DFT results

compound & symmetry & theory & remark & configurational energy (I4mm ordering taken as zero) [meV/atom] \\
\hline
Sr$_4$BiSb & Cmmm & revTPSS & doubtful: it includes the strain energy of another functional's geometry & 0.239 \\